compound & symmetry & case & method & result \\
\hline
Mg$_{14}$SiBi & #38 & ε$_{biax}$ = +0.75% in the (001) plane & PET-OMAD-S (machine-learned potential) & strain energy E$_s$ 0.536 meV/atom; mean in-plane normal stress in the tension-positive convention 0.519 GPa \\
Sn2Ge2SSe3 & Pm & +2.25% shear strain between [001] and [100] & r2SCAN+rVV10 & electron band mass 0.32 m₀ \\